Simulation summary

Task: estimate the r2SCAN molecular dynamics result for the recoil ejection of Mo from the surface of initially bare Mo(110), then modified (added Cl: 4.8 per nm²) (kick along the outward normal to the Mo atom, which has 10 Mo-Mo and 2 Mo-Cl bonds to the surface and lies 1.82 Å below the highest atom, 0.84 nm² cell at 0 K, one trajectory after a recoil of 9.989 eV).
Answer: kinetic energy of the Mo along the normal (at 143.76 fs) 0.79 eV, kinetic energy of the Mo along the normal (at 192.88 fs) 0.43 eV and kinetic energy of the Mo along the normal (at 255.4 fs) 0.24 eV